Compound & Symmetry & Theory & Remark & B/G & vl [km s⁻¹] & Transverse sound velocity [km s⁻¹] & Average sound velocity [km s⁻¹] & θD [K] & Theoretical minimum κL [W m⁻¹ K⁻¹] & measured \\
\hline
tetragonal MnP3Pt7Sr2 & I-4m2 & r2SCAN & metallic, and in good metals electrons carry most of the heat & 2.66 & 4.33 & 2.16 & 2.43 & 279 & 0.72 & - \\
Ca2SnTe3 & Immm & r²SCAN+rVV10 & - & 1.66 & 3.95 & 2.28 & 2.53 & 237 & 0.47 & - \\
tetragonal AsBa5Ga2 & I4/mcm & r2SCAN & metallic, and in good metals electrons carry most of the heat & 1.85 & 2.93 & 1.64 & 1.82 & 161 & 0.30 & - \\
monoclinic Fe2S4V & Cm & r2SCAN & - & 1.77 & 5.59 & 3.17 & 3.53 & 412 & 1.0 & - \\
trigonal BIn4N3Ti8 & P-3m1 & r2SCAN & metallic, and in good metals electrons carry most of the heat & 1.53 & 6.39 & 3.78 & 4.18 & 507 & 1.3 & - \\
orthorhombic GaLa2Mg & Cmcm & r2SCAN & metallic, and in good metals electrons carry most of the heat & 1.86 & 3.85 & 2.15 & 2.40 & 235 & 0.49 & - \\
alpha-Ir2NdSi2 & - & r2SCAN & metallic, and in good metals electrons carry most of the heat & 1.51 & 5.31 & 3.15 & 3.49 & 403 & 0.97 & - \\
BiNiIn2S6 & P21/m & r²SCAN+rVV10 & - & 2.16 & 3.66 & 1.96 & 2.19 & 226 & 0.51 & - \\
cubic AlNb6Rh & Pm-3 & r2SCAN & metallic, and in good metals electrons carry most of the heat & 2.19 & 6.07 & 3.23 & 3.61 & 416 & 1.0 & - \\
Mn2Si(P2O7)2 & C2/c & r²SCAN+U & - & 1.45 & 6.13 & 3.67 & 4.06 & 521 & 1.4 & - \\
CaMn2C2 & Fddd & r2SCAN & metallic, and in good metals electrons carry most of the heat & 1.83 & 6.69 & 3.76 & 4.18 & 542 & 1.5 & - \\
Mn & P4132 & r2SCAN & metallic, and in good metals electrons carry most of the heat & 0.97 & 5.05 & 3.33 & 3.65 & 447 & 1.1 & Debye temperature = 330 K (β, resistivity, from data between one third of the Debye temperature and the Debye temperature); Mn (A12, I-43m): longitudinal speed of sound = 5560 m/s, transverse speed of sound = 3280 m/s \\
NbRuZn4 & F-43m & r2SCAN & metallic, and in good metals electrons carry most of the heat & 2.07 & 5.52 & 2.99 & 3.34 & 415 & 1.1 & - \\
monoclinic GaO5V2 & C2/c & r²SCAN+U & - & 2.14 & 7.56 & 4.06 & 4.53 & 592 & 1.7 & - \\
orthorhombic In3Pt3Sr & Pmmn & r2SCAN & metallic, and in good metals electrons carry most of the heat & 4.27 & 3.49 & 1.47 & 1.67 & 178 & 0.46 & - \\
orthorhombic AsNSr4Te & Cmcm & r²SCAN+rVV10 & - & 1.55 & 4.35 & 2.56 & 2.84 & 274 & 0.55 & - \\
monoclinic Al4BaO7 & C2/c & r2SCAN & - & 2.13 & 7.00 & 3.76 & 4.20 & 521 & 1.4 & - \\
tetragonal Cu2NiPt3 & P4/mmm & r2SCAN & metallic, and in good metals electrons carry most of the heat & 2.90 & 4.47 & 2.17 & 2.44 & 306 & 0.87 & - \\
CuIn2Te4 & C2/m & r²SCAN+rVV10 & metallic, and in good metals electrons carry most of the heat & 1.85 & 2.82 & 1.58 & 1.76 & 169 & 0.35 & - \\
monoclinic Ca2Ir3Si5 & C2/c & r2SCAN & metallic, and in good metals electrons carry most of the heat & 1.92 & 5.69 & 3.15 & 3.51 & 410 & 1.0 & - \\
orthorhombic AlBMg2O5 & Pbam & r2SCAN & - & 1.78 & 9.62 & 5.46 & 6.07 & 871 & 2.7 & - \\
hexagonal As4Ni6Sc & P-6m2 & r2SCAN & metallic, and in good metals electrons carry most of the heat & 3.02 & 5.39 & 2.58 & 2.90 & 365 & 1.0 & - \\
rhombohedral IrO12Sc6 & R-3 & r2SCAN & - & 2.32 & 7.44 & 3.90 & 4.36 & 578 & 1.7 & - \\
orthorhombic IrMg2Sr & Cmcm & r2SCAN & metallic, and in good metals electrons carry most of the heat & 1.68 & 3.86 & 2.22 & 2.47 & 254 & 0.55 & - \\
tetragonal CuPt5Zn4 & P4/mmm & r2SCAN & metallic, and in good metals electrons carry most of the heat & 2.95 & 4.35 & 2.10 & 2.36 & 292 & 0.82 & - \\
orthorhombic LuPrSe3 & Cmcm & r²SCAN+rVV10 & - & 2.06 & 4.11 & 2.23 & 2.49 & 250 & 0.54 & - \\
monoclinic Ca2In3Ir2 & C2/m & r2SCAN & metallic, and in good metals electrons carry most of the heat & 2.36 & 3.85 & 2.00 & 2.24 & 237 & 0.55 & - \\
orthorhombic Ir2Si2Sr & Fddd & r2SCAN & metallic, and in good metals electrons carry most of the heat & 2.19 & 4.82 & 2.57 & 2.87 & 319 & 0.77 & - \\
cubic GaRh2Y & Fm-3m & r2SCAN & metallic, and in good metals electrons carry most of the heat & 2.88 & 4.92 & 2.40 & 2.69 & 315 & 0.84 & - \\
orthorhombic NiTh & Pnma & r2SCAN & metallic, and in good metals electrons carry most of the heat & 4.45 & 3.09 & 1.29 & 1.45 & 156 & 0.41 & - \\
BaSrAgZn & Amm2 & r2SCAN & metallic, and in good metals electrons carry most of the heat & 2.83 & 2.64 & 1.29 & 1.45 & 133 & 0.28 & - \\
BiFeO(AsO4) & P-1 & r²SCAN+U & - & 2.05 & 4.18 & 2.27 & 2.53 & 316 & 0.85 & - \\